| Crystal | Space group | System | Method | IP [eV] |
|---|---|---|---|---|
| C4H8Li2O8(012) | P-1 | terminated by CHO2 over LiC2H3O, from the bulk band edges | r²SCAN+rVV10 | 7.3 |
| Ga3AlN4(010) | Pm | terminated by Ga2N2 over GaAlN2, from the bulk band edges | HSE06 | 6.5 |
| PSe(10-1) | P21/c | terminated by Se over P, from the bulk band edges | HSE06 | 6.1 |
| V2SiO5 | Fddd | (011) surface, ending in half a plane of V over O, from the bulk band edges | r²SCAN+U | 5.6 |